Calculations on Ta2NbO6 (P-3m1) with DFT (PBE) yield a volume of 10 Å³ per atom.
With RPBE, we obtain for a sheet of MoSnSe4 (+1.6% uniaxial strain in its plane, at right angles to a shortest lattice vector) a work function of 5.2 eV.